Calculated properties

According to HSE, an Al_Ti center in rutile TiO2 (charge 0, spin 1/2, about C1 symmetry, nucleus: Ti with 6 O at 1.82 to 2.16 Å, 2.16 Å from the atom with the most spin) has a principal value of A(⁴⁷Ti) with the smallest magnitude of 2.42 MHz, a principal value of A(⁴⁷Ti) with the second-largest magnitude of 2.74 MHz, a ⁴⁷Ti hyperfine matrix eigenvalue with the largest absolute value of 3.10 MHz and a core spin-polarisation contribution to the ⁴⁷Ti Fermi contact term of -0.73 MHz.